Computed values

[r²SCAN+D3(BJ)] N2O2Pt (space group R-3m, #166), biaxially strained by +4.5% in the (0001) plane: elastic strain energy = 39.60 meV/atom, mean in-plane normal stress in the tension-positive convention = 10.35 GPa
[DFT-PBEsol] HgP2 (space group Pna2_1, #33), -0.75% uniaxial deformation along [001]: elastic strain energy = 0.257 meV/atom, σ (uniaxial, tension positive) = -0.483 GPa
[DFT (LDA)] RuAl2 (space group I4/mmm), -2.25% uniaxial strain along [110]: elastic strain energy = 7.028 meV/atom, σ (uniaxial, tension positive) = -7.422 GPa
[DFT-r2SCAN] Ba2Br2MgS2 (space group I4/mmm, #139), biaxially strained by +1% in the (100) plane: elastic strain energy = 1.369 meV/atom, mean in-plane normal stress in the tension-positive convention = 0.730 GPa
[DFT-r2SCAN] 2H-CuO2Y, biaxially strained by -1% in the (0001) plane: elastic strain energy = 1.938 meV/atom, mean in-plane normal stress in the tension-positive convention = -2.054 GPa
[Stillinger-Weber (force field)] Zn5S2SeTe2 (space group R3m), +1.5% uniaxial strain along [1-100], other dimensions held: elastic strain energy = 2.756 meV/atom, σ (uniaxial, tension positive) = 2.378 GPa
[DFT-r2SCAN] Al2As3B (space group I-4m2, #119), biaxially strained by +1.5% in the (001) plane: elastic strain energy = 4.101 meV/atom, mean in-plane normal stress in the tension-positive convention = 2.184 GPa
[DFT-r2SCAN] Cd2O4Sn (space group Pbam, #55), +0.75% uniaxial deformation along [001]: elastic strain energy = 0.476 meV/atom, σ (uniaxial, tension positive) = 1.589 GPa